DFT results

Cs2MgHgF6 in P-3m1 by r2SCAN+rVV10 => mass per unit volume 5.19 g/cm³, ΔE vs. competing phases 73 meV atom⁻¹, atomisation energy per atom 3.77 eV/atom
Os2SbPTe2 in No. 4, spin polarization neglected by PBE => mass per unit volume 10.30 g/cm³, atomisation energy per atom 4.79 eV/atom